We ran HSE on a chromium substitutional on aluminum in AlAs (charge state -1, 4 unpaired electrons) (remark: from a small supercell, whose images affect the defect strongly) and found that its distance between Cr and its 4 nearest As neighbours is 2.51 angstrom.